Within harmonic transition-state theory on rev-vdW-DF2, the reaction Ru(PhEt)(chd)* → Ru(chd)* + PhEt* on Ru(0001) precovered with 7.5 NH per nm² (1.59 nm² cell, PhEt: ethylbenzene, chd: 1,3-cyclohexadiene) (remark: this method missed its lab check on clean surfaces' barriers; DFT didn't follow the whole path; may be too fast, as any rise to the separated fragments isn't counted) is found to have a log10(k1/s⁻¹), forward step, T = 200 °C of -3.4, a log10(k1/s⁻¹), forward step, T = 300 °C of -0.6, a log10(k1/s⁻¹), forward step, T = 400 °C of 1.3 and a log10 of the unblocked reaction probability per gas-surface encounter at 300 °C (no blocking by the layer) of -10.6.
the reaction Mo(acac)3* → Mo(acac)2* + acac* on Mo(110) (acac: acetylacetonate) was studied in harmonic transition-state theory on optB88-vdW//rev-vdW-DF2 (remark: the same calculation in rev-vdW-DF2 missed its lab check on barriers; the barrier may be too low, as DFT didn't follow the whole path; an earlier saddle may be higher), where its log10(k1/s⁻¹), forward step, T = 200 °C equals 3.1, its log10(k1/s⁻¹), forward step, T = 300 °C equals 4.8, its log10(k1/s⁻¹), forward step, T = 400 °C equals 6.1, its log10 kb (s⁻¹ per site, unit coverages) at 300 °C equals -4.1 and its log10 γ at 300 °C, γ = reaction probability per gas-surface collision equals 0.0.
Within harmonic transition-state theory on r²SCAN+rVV10//rev-vdW-DF2, the reaction CH2C(O)CHNCH* + O* → CH2C(O)CHNC* + OH* on Cu(111) (remark: the same calculation in rev-vdW-DF2 missed its lab check on barriers) is found to have a log10 of the forward rate coefficient in s⁻¹ per surface site at 200 °C, for unit coverages of the reactants of 9.8, a log10 of the forward rate coefficient in s⁻¹ per surface site at 300 °C, for unit coverages of the reactants of 10.4, a log10 of the forward rate coefficient in s⁻¹ per surface site at 400 °C, for unit coverages of the reactants of 10.8 and a log10 kb (s⁻¹ per site, unit coverages) at 300 °C of 4.8.
the reaction CHC* → C2* + H* on N/Ti-terminated TiN(100) was studied in harmonic transition-state theory on RPBE//rev-vdW-DF2, where its log10(k1/s⁻¹), forward step, T = 200 °C equals -11.5, its log10(k1/s⁻¹), forward step, T = 300 °C equals -7.3, its log10(k1/s⁻¹), forward step, T = 400 °C equals -4.4 and its log10 kb (s⁻¹ per site, unit coverages) at 300 °C equals 7.8.
Within harmonic transition-state theory on RPBE//rev-vdW-DF2, the reaction NH3* + F* → NH2* + HF* on Mo/N-terminated β-Mo2N(001) (remark: the program warned about an electronic state; a lower minimum lies just before the saddle) is found to have a log10 of the forward rate coefficient in s⁻¹ per surface site at 200 °C, for unit coverages of the reactants of -2.2, a log10 of the forward rate coefficient in s⁻¹ per surface site at 300 °C, for unit coverages of the reactants of 0.3 and a log10 of the forward rate coefficient in s⁻¹ per surface site at 400 °C, for unit coverages of the reactants of 2.1.
Within harmonic transition-state theory on r²SCAN+rVV10//rev-vdW-DF2, SiFI2* dissociation to SiI2* + F* over the hexagonal MoSi2(10-11) surface with Si termination (remark: the same calculation in rev-vdW-DF2 missed its lab check on barriers; an adsorbate has partly split) is found to have a log10(k1/s⁻¹), forward step, T = 200 °C of 4.3, a log10(k1/s⁻¹), forward step, T = 300 °C of 5.7 and a log10(k1/s⁻¹), forward step, T = 400 °C of 6.7.
CH3N* → CH3* + N* on the Si-terminated Mo5Si3(110) surface was studied in harmonic transition-state theory on RPBE//rev-vdW-DF2, where its log10(k1/s⁻¹), forward step, T = 200 °C equals -10.0, its log10(k1/s⁻¹), forward step, T = 300 °C equals -5.9, its log10(k1/s⁻¹), forward step, T = 400 °C equals -3.0 and its log10 kb (s⁻¹ per site, unit coverages) at 300 °C equals -4.9.
Within harmonic transition-state theory on optB88-vdW//rev-vdW-DF2, the reaction hfac* → CHC(CF3)O* + CF3CO* on Rh(211) (hfac: hexafluoroacetylacetonate) (remark: the same calculation in rev-vdW-DF2 missed its lab check on barriers) is found to have a log10(k1/s⁻¹), forward step, T = 200 °C of 5.5, a log10(k1/s⁻¹), forward step, T = 300 °C of 7.0, a log10(k1/s⁻¹), forward step, T = 400 °C of 8.0 and a log10 kb (s⁻¹ per site, unit coverages) at 300 °C of 6.2.
the reaction CH2CH2OH* → CHCH2OH* + H* on Ir(111) was studied in harmonic transition-state theory on r²SCAN+rVV10//rev-vdW-DF2 (remark: the same calculation in rev-vdW-DF2 missed its lab check on barriers), where its log10(k1/s⁻¹), forward step, T = 200 °C equals 9.9, its log10(k1/s⁻¹), forward step, T = 300 °C equals 10.5, its log10(k1/s⁻¹), forward step, T = 400 °C equals 10.8 and its log10 kb (s⁻¹ per site, unit coverages) at 300 °C equals 7.6.
the reaction CH3C* → CH3* + C* on Si-terminated C54-TiSi2(111) was studied in harmonic transition-state theory on rev-vdW-DF2 (remark: this method missed its lab check on barriers), where its log10(k1/s⁻¹), forward step, T = 200 °C equals 0.1, its log10(k1/s⁻¹), forward step, T = 300 °C equals 2.4 and its log10(k1/s⁻¹), forward step, T = 400 °C equals 4.0.
the reaction Al(CH3CH(CH2)CH3)(Cp)* → Al(CH3CH(CH2)CH3)* + (Cp)* on Al-terminated Al3Ti(110) was studied in harmonic transition-state theory on RPBE//rev-vdW-DF2 (remark: the saddle has no imaginary mode on a rigid slab), where its log10(k1/s⁻¹), forward step, T = 200 °C equals 10.3, its log10(k1/s⁻¹), forward step, T = 300 °C equals 10.7, its log10(k1/s⁻¹), forward step, T = 400 °C equals 11.0 and its log10 kb (s⁻¹ per site, unit coverages) at 300 °C equals 7.4.
Within harmonic transition-state theory on rev-vdW-DF2, CH3CHO* ⟶ CH3CO* + H* at the Si-terminated (011) facet of IrSi (lattice constants b < a < c) (remark: this method missed its lab check on barriers) is found to have a log10(k1/s⁻¹), forward step, T = 200 °C of 8.4, a log10(k1/s⁻¹), forward step, T = 300 °C of 9.2, a log10(k1/s⁻¹), forward step, T = 400 °C of 9.8, a log10 kb (s⁻¹ per site, unit coverages) at 300 °C of 6.9 and a log10 γ at 300 °C, γ = reaction probability per gas-surface collision of 0.0.